[revTPSS] AsGa₂AlN₄ (P-42m): theoretical band gap = 0.00 eV
[optB88-vdW] TiSTe (P-3m1): volume = 24.5 Å³/atom